First-principles data

Q: What does HSE06 give for C on Sr's site in Aurivillius-phase SrBi2Ta2O9 [Cmc21]?
A: The minimum C–O interatomic distance in charge state +2 is 1.26 Å, the distance of the C atom from the lattice site, charge +2 is 1.65 Å, the minimum C–O interatomic distance in charge state 0 is 1.15 Å and the distance of the C atom from the lattice site, charge 0 is 0.65 Å.